DFT results

chalcopyrite copper indium sulfide, under biaxial strain of +3% in the (001) plane; HSE06; strain normal to the (001) plane: -3.812 %
tetragonal PdTa (#129), under biaxial strain of +3% in the (001) plane; r²SCAN; strain normal to the (001) plane: -3.036 %
tetragonal Co2NbTi8V (#139), under biaxial strain of +2% in the (001) plane; PBEsol; strain normal to the (001) plane: -2.244 %
scheelite-type SrMoO4 (I41/a), +0.75% biaxial strain in the (001) plane; r²SCAN; strain normal to the (001) plane: -0.632 %
tetragonal ordered Sn0.3Si0.7 (#119), under biaxial strain of -0.5% in the (001) plane; r²SCAN; strain normal to the (001) plane: 0.409 %
tetragonal ordered Mg0.5Cd0.5Te (#115), under biaxial strain of -1.2% in the (001) plane; r²SCAN; strain normal to the (001) plane: 1.616 %
tetragonal AgAl2NiRu (#107), under biaxial strain of +1.5% in the (001) plane; r²SCAN; strain normal to the (001) plane: -1.591 %
tetragonal InNb5 (#123), under biaxial strain of +2.4% in the (001) plane; r²SCAN; strain normal to the (001) plane: -2.198 %
tetragonal AuPd2Zn3 (#123), under biaxial strain of +1% in the (001) plane; r²SCAN; strain normal to the (001) plane: -1.543 %
delta-NOTa, under biaxial strain of +0.75% in the (001) plane; r²SCAN; strain normal to the (001) plane: -1.041 %
SnSi2 (I41/amd), -0.75% biaxial strain in the (001) plane; r²SCAN; strain normal to the (001) plane: 0.573 %
tetragonal AlInN4Sc2 (#99), under biaxial strain of +1.5% in the (001) plane; HSE06; strain normal to the (001) plane: -1.119 %
AgZn2InSe4 (I-42m), -1.5% biaxial strain in the (001) plane; HSE06; strain normal to the (001) plane: 1.873 %
tetragonal CaIrSn (#129), under biaxial strain of +3% in the (001) plane; r²SCAN; strain normal to the (001) plane: -2.025 %
NaAgAl2S4 (I-4), -2% biaxial strain in the (001) plane; HSE06; strain normal to the (001) plane: 3.237 %
tetragonal silicon carbide (#136), under biaxial strain of -0.8% in the (001) plane; r²SCAN; strain normal to the (001) plane: 0.259 %
Al3P2Sb (I-4m2), -2% biaxial strain in the (001) plane; r²SCAN; strain normal to the (001) plane: 1.931 %
TaVTi4Ga2 (I4/mmm), +1% biaxial strain in the (001) plane; r²SCAN; strain normal to the (001) plane: -1.391 %
tetragonal BaIn3Mg (#119), under biaxial strain of +1% in the (001) plane; r²SCAN; strain normal to the (001) plane: -0.621 %
trirutile-type magnesium tantalate, under biaxial strain of -3% in the (001) plane; r²SCAN; strain normal to the (001) plane: 2.057 %
tetragonal As2Ga3P (#119), under biaxial strain of -1.2% in the (001) plane; r²SCAN; strain normal to the (001) plane: 1.024 %
TaMo4 (I4/m), +3.6% biaxial strain in the (001) plane; r²SCAN; strain normal to the (001) plane: -2.224 %
Zn3SSe2 (I-4m2), +2.4% biaxial strain in the (001) plane; r²SCAN; strain normal to the (001) plane: -2.905 %
tetragonal ordered Sn0.125Si0.875 (#115), under biaxial strain of -0.5% in the (001) plane; r²SCAN; strain normal to the (001) plane: 0.373 %
Ga2AlNP2 (I-4m2), -2.4% biaxial strain in the (001) plane; r²SCAN; strain normal to the (001) plane: 2.297 %
FePt2Ni (P4/mmm), +1% biaxial strain in the (001) plane; r²SCAN; strain normal to the (001) plane: -1.157 %
tetragonal AsBi2In4P (#82), under biaxial strain of +1.5% in the (001) plane; r²SCAN; strain normal to the (001) plane: -1.709 %
trigonal HgSeTeZn (#156), under biaxial strain of -1.5% in the (001) plane; r²SCAN; strain normal to the (001) plane: 1.036 %
tetragonal CdF2I2Rb2 (#139), under biaxial strain of -1.5% in the (001) plane; r²SCAN; strain normal to the (001) plane: 0.900 %
NaLiCuPS4 (I-4), -0.8% biaxial strain in the (001) plane; r²SCAN; strain normal to the (001) plane: 1.441 %
SrAl2Te4 (I422), -0.75% biaxial strain in the (001) plane; r²SCAN; strain normal to the (001) plane: 0.309 %
tetragonal ordered Rb2S0.5Se0.5 (#123), under biaxial strain of +0.5% in the (001) plane; r²SCAN; strain normal to the (001) plane: -0.377 %